Computed values

compound  symmetry  theory  electronic density of states near the Fermi level (within about 0.2 eV) [states/eV per atom]  mean Fermi speed [10⁵ m/s]  spin polarisation in the vicinity of the Fermi level [%]  maximum spin magnetic moment on a single atom [μB]
L12 PtNi₃  Pm3̄m, No. 221  WC  1.614  2.580  -63.81  0.671